## Ta4Nb3Ni6 (space group R-3m)
DFT (r2SCAN) results
ε_2^inter(3 eV): 20
ε_2^inter(5 eV): 12

## YCd2 (space group P6/mmm)
DFT (r2SCAN) results
plasma energy: 5.15 eV
root mean square (RMS) electron velocity on the Fermi surface: 6.35 ×10⁵ m/s
resistivity–mean free path product (ρλ): 12.6 ×10⁻¹⁶ Ω m²
smallest principal plasma frequency: 4.56 eV
largest principal plasma frequency: 6.16 eV
electrical resistivity times electron mean free path (ρ·λ) for transport along the best axis: 8.70 ×10⁻¹⁶ Ω m²

## Sr2CuCl6 (space group P21/c)
r2SCAN+U+rVV10 results
magnetisation μ_0M: 0.053 T

## Zr9W4Ni (space group P63/mmc)
DFT (r2SCAN) results
plasma energy: 1.92 eV
root mean square (RMS) electron velocity on the Fermi surface: 1.78 ×10⁵ m/s
resistivity–mean free path product (ρλ): 26.0 ×10⁻¹⁶ Ω m²
smallest principal plasma frequency: 1.84 eV
largest principal plasma frequency: 2.07 eV
electrical resistivity times electron mean free path (ρ·λ) for transport along the best axis: 22.3 ×10⁻¹⁶ Ω m²

## CeYBiO2 (space group I4mm)
DFT (r2SCAN) results
net spin moment: 0.15 μB/atom

## CaMgSe2 (space group R-3m)
DFT (r2SCAN) results
VB1–VB2 splitting: 0.03 eV

## DyMgIn (space group P-62m)
DFT (r2SCAN) results
absorption cross section per particle volume (C_abs/V) for a small sphere immersed in water, 400 to 700 nm: 16 μm²/μm³
absorption cross section per particle volume (C_abs/V) for a small sphere immersed in water, 700 to 1350 nm: 3.4 μm²/μm³

## LiSi2BO6 (space group P21)
DFT (r2SCAN) results
distance to the convex hull: 1 meV per atom
cohesive energy: 6.26 eV/atom
mass per unit volume: 2.57 g/cm3